Simulation summary

With HSE06 on r²SCAN geometries, we obtain for a Zn atom (bonded to 4 O; 3.83 Å from the defect) at an O vacancy with one H 2.3 Å away (charge -1; as H on metal; the missing O was bonded to 1 Ga and 3 Zn; the metals nearest to the vacant site are Zn at 1.3 Å, Ga at 1.5 Å, Zn at 2.0 Å, Zn at 2.4 Å and Zn at 3.5 Å) in non-crystalline Ga-Zn oxide of metal composition Ga:Zn = 1:5 (remark: such values missed their lab check; a learned potential made the glass; metals trap two of the electrons, and in HSE06 such forms are almost never as stable as charge +1) a ⁶⁷Zn C_Q of 26.6 MHz.

Calculations on an O atom (neighbours Ga at 1.84 Å (which has 4 O), Ga at 1.95 Å (4 O), In at 2.12 Å (6 O); 2.35 Å from the defect) at interstitial H (charge -1; as H on metal; nearest metals Zn at 1.6 Å, Ga at 1.7 Å, Ga at 3.2 Å, Ga at 3.5 Å and Zn at 3.6 Å) in amorphous In-Ga-Zn-O (In:Ga:Zn = 2:3:1) with HSE06 on r²SCAN geometries (remark: such values missed their lab check; a learned potential made the glass; usually not the lowest form at this charge) yield a ¹⁷O QCC (C_Q) of 6.28 MHz and an EFG asymmetry parameter η of 0.46.

Calculations on migration of the Nb interstitial in HfC (Fm-3m) with r²SCAN yield a QTAIM (Bader) net atomic charge of Nb at the saddle point of 1.16 e, a Nb magnetic moment at the saddle point of 0 μB, a V_rel (saddle point) of 29.0 Å³, a d_min(Nb-C) at the TS of 1.99 Å and a d_min(Nb-Hf) at the TS of 2.26 Å.

Calculations on the band of the Hf-O stretch of OH bonded to Hf (mixed with the bend of OH bonded to Hf; the 3rd highest in wavenumber of 3 such; 2 modes per cell) at the reacting site before the step Hf-O-H* + InMe3 → Hf-O-InMe2* + CH4 (earlier: HfCl4 binds at O-H and loses Cl as HCl, then H2O replaces the grafted group's Cl with OH, releasing HCl (three times)) on α-cristobalite SiO2(101) surface with 4.9 single silanol groups per nm² (simulation cell of 1.6 nm²) with GGA-PBEsol (remark: not checked against measurements; rough, from few k-points) yield an absolute IR intensity A per cell (E ∥ surface, both directions summed) of 410 km/mol.

With HSE06 on r²SCAN geometries, we obtain for an O atom (bonded to 2 In and 1 Ga; 3.83 Å from the defect) at an O vacancy holding one H (charge -1; as H on metal; the missing O was bonded to 1 In and 2 Ga; nearest metals Ga at 1.8 Å, Ga at 2.0 Å, In at 2.4 Å, Ga at 2.8 Å and In at 3.1 Å) in non-crystalline In-Ga oxide of metal composition In:Ga = 2:1 (remark: such values missed their lab check; a learned potential made the glass; it may ionize in a larger cell; metals trap two of the electrons, and in HSE06 such forms are almost never as stable as charge +1) a ¹⁷O QCC (C_Q) of 6.25 MHz.

Calculations on N at the O position next to N at the O position in monoclinic ZrO2 (P2_1/c) (charge +3, spin 1/2, on the O site with 3 Zr at a mean 2.09 Å and the O site with 3 Zr at a mean 2.09 Å, about C1 symmetry, nucleus: Zr with 6 O at 2.04 to 2.26 Å and 1 N at 2.49 Å, 2.49 Å from the atom with the most spin) with HSE (remark: the isotropic part is numerically unsure by about 3 MHz; the isotropic part lacks core polarization) yield a smallest-magnitude principal value of the ⁹¹Zr hyperfine tensor of -9.91 MHz, a ⁹¹Zr principal hyperfine coupling constant of intermediate magnitude of -10.2 MHz and a largest-magnitude principal value of the ⁹¹Zr hyperfine tensor of -19.5 MHz.

Calculations on P at the Si position next to a Si vacancy in HfSiO4 (I4_1/amd) (charge 0, spin 1/2, about C1 symmetry, nucleus: O with 1 O at 1.31 Å and 2 Hf at 2.18 to 2.29 Å, 1.31 Å from the atom with the most spin) with DD-PBE0 on HSE06 geometries yield a ¹⁷O isotropic hyperfine coupling constant of -27.4 MHz, a ¹⁷O dipolar hyperfine coupling T (A∥ = a_iso + 2T) of -47.7 MHz, a ¹⁷O C_Q of -14.0 MHz and a Voronoi spin population of the atom of 0.260 electrons.

Calculations on a Si interstitial in ordered Sc0.125Al0.875N (Cm) (alloy with ordered site occupancies) with r²SCAN with HSE06 band edges (remark: a lower state may be missing; not converged with the cell's size; the host's gap may be too narrow) yield an acceptor level (0/-) above E_v of 3.83 eV and an acceptor level (0/-) below E_c of 1.51 eV.

Calculations on an O atom (bonded to 2 Ga and 2 Zn; 2.97 Å from the defect) at an O vacancy holding one H (charge +1; as H on metal; the missing O was bonded to 2 Ga and 2 Zn; nearest metals Zn at 1.8 Å, Ga at 1.9 Å, Ga at 2.4 Å, Zn at 2.4 Å and Ga at 3.5 Å) in amorphous In-Ga-Zn oxide (In:Ga:Zn = 1:3:6) with LAK on r²SCAN geometries (remark: such values missed their lab check; a learned potential made the glass) yield a ¹⁷O QCC (C_Q) of -2.21 MHz.

Calculations on O on N's site with added H near the interface of Al2SiO5 on GaN(0001) (4.1 Å into the GaN from interface 1, the Ga face, (0001), of GaN against Al2SiO5) with r²SCAN (remark: one site in one model; its depth differs with its charge; not checked against measurements) yield a H passivation (binding) energy vs. interstitial H at 5.1 Å depth in GaN, E_F − E_VBM = 0 in GaN, positive if bound of 0.27 eV and a hydrogen binding energy (> 0 if bound) relative to the interstitial 5.1 Å within GaN, E_F at mid-gap of GaN of 0.27 eV.

With PBEsol ΔSCF on r²SCAN+rVV10 geometries, we obtain for an O atom (in C4H10AlO4; bonded to H and O; accepting an H bond from O, donating an H bond to O) of the adsorbed product of the step O-AlMe(OiPr)* + O3 → O-AlMe(OCMe2-OOOH)* (earlier: AlMe2(OiPr) monomer binds at O-H and loses Me as CH4) on hydroxyl-terminated α-Al2O3(0001) at a bridging OH coverage of 15.3 nm⁻² (adsorbed at an areal density of 0.73/nm²) (remark: not checked against measurements; the product may have lower forms; less sure, as electrons probably drifted into a level that the hole pulls down) a ΔBE(O 1s) vs. O bonded to O in O3(g) of -4.36 eV.

With HSE06//r²SCAN+rVV10, we obtain for the removal of one surface atom as GaBr(g) on bare GaAs(110) following bromine adsorption, 5.9 × 10¹⁴ cm⁻² Br added (cell area 1.35 nm²) (remark: not checked against measurements; a rebuilt layer, which a real surface needn't reach; an upper bound) a ΔE_removal at the most favorable site found, with any ligands drawn from the surface of 2.04 eV.

Calculations on N on O's site next to Si on Hf's site in HfO2 (Pca21) (charge 0, spin 1/2, on the O site with 3 Hf at a mean 2.10 Å, about C1 symmetry) with HSE (remark: this charge is never the stable one; the electron may be partly the host's own) yield a N↑ − N↓ summed over all Hf atoms of -0.01 electrons, a N↑ − N↓ summed over all N atoms of 0.85 electrons, a N↑ − N↓ summed over all O atoms of 0.17 electrons and a N↑ − N↓ summed over all Si atoms of -0.01 electrons.

Calculations on Sc-doped zinc-blende ZnO (12.5% of cation sites) with 6.25% compensating cation vacancies (zero stress, one Zn39Sc6O48 special quasirandom structure (SQS)) with DFT-LDA yield a unit-cell edge length a of 4.484 Å.

Calculations on Ca at the Ga position next to a Li interstitial in beta-Ga2O3 (charge +1, spin 1/2, on the Ga site with 6 O at a mean 2.00 Å, about C1 symmetry, nucleus: Ga with 6 O at 1.94 to 2.07 Å, 2.07 Å from the atom with the most spin) with PBEsol on HSE06 geometries (remark: the isotropic part lacks core polarization) yield a ⁶⁹Ga isotropic hyperfine coupling of -37.8 MHz and a ⁶⁹Ga anisotropic hyperfine parameter b (A∥ = a + 2b) of -0.29 MHz.

Calculations on Si at the Ge position next to an O vacancy in argutite (GeO2) (lowest-energy structure taken separately for each charge) with r²SCAN (remark: not checked against measurements) yield a transition level (2+/0) above E_v of 1.73 eV, a rate of change with pressure of E_T − E_V for the (+2/0) level of 0 meV/GPa and a shift per unit pressure of the (+2/0) trap depth measured from the conduction band edge, E_C − E_T of 52 meV/GPa.

Calculations on a Ge vacancy near the interface of HfO2 on Ge(001) (7.5 Å into the Ge from interface 1, the upper (001) face of Ge against HfO2, at a site bonded to 4 Ge) with HSE (remark: one site in one model; not converged with the cell's size; this method missed its lab check) yield a vertical charge transition level above the Ge VBM (charge -1 → -2) of 0.44 eV, a lattice relaxation energy following the vertical -1 → -2 transition of 0.21 eV, a vertical charge transition level above the Ge VBM (charge -2 → -1) of 0.08 eV, a lattice relaxation energy following the vertical -2 → -1 transition of 0.15 eV and a 1D configuration coordinate offset ΔQ, charge states -1/-2 of 4.9 amu^½ Å.

Calculations on the reaction CH3NH2* → CH3NH* + H* on Si/Ti-terminated Ti5Si3(0001) with r²SCAN+rVV10//rev-vdW-DF2 (remark: not checked against measurements; run without spin, with rev-vdW-DF2's change with spin added; the program warned about an electronic state) yield a reaction energy at infinite separation of the adsorbed species of -1.84 eV.

Calculations on a Zn atom (bonded to 4 O; 3.39 Å from the defect) at an O vacancy holding one H (charge +1; as H on metal; the missing O was bonded to 2 In and 2 Zn; nearest metals Zn at 2.0 Å, In at 2.2 Å, Zn at 2.3 Å, In at 2.4 Å and In at 2.8 Å) in non-crystalline In-Zn oxide of metal composition In:Zn = 1:5 with r²SCAN (remark: such values missed their lab check; a learned potential made the glass) yield a ⁶⁷Zn C_Q of 19.8 MHz and an EFG asymmetry parameter η of 0.45.

Calculations on F at the O position next to P at the Si position in Si2N2O (Cmc2_1) (charge -1, spin 1/2, about C1 symmetry, nucleus: F with 1 Si at 1.59 Å, part of the defect, 3.33 Å from the atom with the most spin) with HSE (remark: this charge is never the stable one) yield a Voronoi spin population of the atom of 0.000 electrons.

Calculations on an O atom (bonded to 2 Ga and 1 Zn; to 3 Ga without the defect; 3.86 Å from the defect) at interstitial H (charge -1; as a hydroxyl; nearest metals Ga at 2.3 Å, Zn at 2.5 Å, Ga at 2.7 Å, Zn at 2.8 Å and Ga at 2.9 Å) in non-crystalline Ga-Zn oxide of metal composition Ga:Zn = 2:1 with HSE06 on r²SCAN geometries (remark: such values missed their lab check; a learned potential made the glass; metals trap two of the electrons) yield a ¹⁷O QCC (C_Q) of 5.73 MHz.

With HSE, we obtain for Li on Ga's site next to Mg on Ga's site in wurtzite GaN (P63mc) (in its lowest form at each charge) (remark: the pair may not be bound; not checked against measurements) a thermodynamic transition level ε(-2/-3) relative to the valence band maximum at a hydrostatic volumetric strain of -1.5% of 1.995 eV, a thermodynamic transition level ε(-2/-3) relative to the valence band maximum at a hydrostatic volumetric strain of +1.5% of 1.984 eV, a thermodynamic transition level ε(-2/-3) relative to the valence band maximum under -2% biaxial strain in the (001) plane of 1.873 eV, a thermodynamic transition level ε(-2/-3) relative to the valence band maximum under +2% biaxial strain in the (001) plane of 1.929 eV, a (-2/-3) charge transition level above the VBM at -1% strain under uniaxial stress along [100], most favorable defect orientation of 1.934 eV and a (-2/-3) charge transition level above the VBM at +1% strain under uniaxial stress along [100], most favorable defect orientation of 1.968 eV.

Calculations on an In atom (bonded to 5 O; 3.31 Å from the defect) at interstitial H (charge +1; as a hydroxyl; nearest metals Ga at 2.4 Å, Ga at 2.8 Å, Ga at 2.8 Å, Zn at 2.8 Å and Ga at 2.9 Å) in amorphous In-Ga-Zn-O (In:Ga:Zn = 1:2:1) with HSE06 on r²SCAN geometries (remark: such values missed their lab check, which had only other elements; a learned potential made the glass; includes a lasting rearrangement of the glass) yield a C_Q (e²qQ/h) of ¹¹⁵In of -114 MHz.

Calculations on a Br atom (bonded to Ti) of intact adsorbed TiBr4 on (2×2) phase of fcc-site O on Ir(111) at 1/4 ML coverage (adsorbed at an areal density of 0.98/nm²) with r²SCAN ΔSCF on r²SCAN+rVV10 geometries (remark: its lab check passed, but had no case like this; at best metastable, as a reacted form is lower; a bond of the surface opens) yield a BE(Br 3d5/2) relative to the Fermi edge with single-line experimental calibration of 68.37 eV.